CrMo₇ (P4/mmm, tetragonal); LDA; electronic density of states near the Fermi level (within about 0.2 eV): 0.647 states/eV per atom
WMo₃VC₅ (Amm2, orthorhombic), under uniaxial strain of +2% in the [001] direction; PBEsol; mean atomic volume: 10.1 A^3/atom